Calculated properties

HfO2 (hafnia) (Pca2_1), C dopant on an O site (CO), on the O site with 4 Hf neighbours at a mean 2.18 Å, net spin 0 μB at charge +4 and 1 μB at charge +3, in a metastable form at charge +4 | HSE (remark: it has rearranged away from the named sites) | E(+4/+3) - E_VBM 2.42 eV | E_CBM - E(+4/+3) 3.67 eV
ordered inverse spinel zinc orthostannate (P4_122), As dopant on an O site (AsO), on the 8d site with 3 Zn + 1 Sn neighbours at a mean 2.04 Å | G0W0 from r2SCAN + r2SCAN relaxation energies (remark: a lower state may be missing; the host's gap may be too narrow; a doubtful quasiparticle; not converged with the cell's size; not checked against measurements) | E(0/-1) - E_VBM 3.33 eV
AlGa3P4 (P-43m), Rh dopant on an Al site (RhAl), an ordered alloy | DD-RSH-CAM (remark: less sure for a partly filled d or f shell; a charge may not be stable; a lower state may be missing) | E(+2/+1) - E_VBM 0.15 eV | E_CBM - E(+2/+1) 2.23 eV
zinc-blende GaP (F-43m), Ir on Ga's site | DD-RSH-CAM (remark: spin-orbit coupling matters here, and is left out; less sure for a partly filled d or f shell; a charge may not be stable) | E(+2/+1) - E_VBM 0.17 eV | E_CBM - E(+2/+1) 2.14 eV
Pb on Mo's site in free-standing monolayer 2H-MoS2 | r2SCAN+rVV10 + spin-orbit coupling (remark: the same atoms are lower as another defect; such values missed their lab check) | E(+1/0) - E_VBM 0.15 eV | E_CBM - E(+1/0) 1.58 eV | vacuum-aligned ε(+1/0) -5.97 eV | E(0/-1) - E_VBM 0.99 eV | E_CBM - E(0/-1) 0.74 eV | vacuum-aligned ε(0/-1) -5.14 eV
α-Al2O3 (R-3c), Sn on Al's site, net spin 1 μB at charge 0 and 0 μB at charge -1 | DD-r2SCAN (remark: one charge is never the lowest (negative U)) | E(0/-1) - E_VBM 6.95 eV | E_CBM - E(0/-1) 3.20 eV
GaAl3P4 (P-43m), Ir on Al's site, an ordered alloy | r2SCAN with HSE06 band edges (remark: spin-orbit coupling matters here, and is left out; less sure for a partly filled d or f shell) | E(+2/+1) - E_VBM 0.43 eV | E_CBM - E(+2/+1) 1.87 eV | E(+1/0) - E_VBM 1.02 eV | E_CBM - E(+1/0) 1.29 eV | E(0/-1) - E_VBM 1.56 eV | E_CBM - E(0/-1) 0.75 eV
rock-salt magnesium oxide, Pt dopant on a Mg site (PtMg), net spin 1 μB at charge +1 and 2 μB at charge 0 | HSE | E(+1/0) - E_VBM 3.31 eV | E_CBM - E(+1/0) 3.23 eV
baddeleyite (zirconium dioxide), C-La pair (CO–LaZr), in its lowest form at each charge | r²SCAN (remark: its two charges lie on unlike sites or axes; not checked against measurements) | E(+3/0) - E_VBM 2.24 eV | ∂(ε(+3/0) − E_VBM)/∂P 20 meV/GPa | pressure coefficient of the energy separation from the (+3/0) level up to the CBM -19 meV/GPa
α-arsenic selenide, Sc dopant on an As site (ScAs), on the 4e site with 3 Se neighbours at a mean 2.42 Å | r2SCAN+rVV10 with HSE06 band edges (remark: less sure for a partly filled d or f shell; a charge may not be stable) | E(+2/0) - E_VBM 0.18 eV | E_CBM - E(+2/0) 1.81 eV
zircon (ZrSiO4), W dopant on a Si site (WSi) | DD-RSH-CAM (remark: spin-orbit coupling matters here, and is left out; less sure for a partly filled d or f shell; the carriers may be the host's own; a charge may not be stable) | E(-1/-4) - E_VBM 7.14 eV | E_CBM - E(-1/-4) 0.86 eV
S3SeZn4 (P-43m), P dopant on a S site (PS), an ordered alloy | HSE (remark: not converged with the cell's size; the host's gap may be too narrow; not checked against measurements) | E(+1/0) - E_VBM 0.40 eV | E_CBM - E(+1/0) 2.63 eV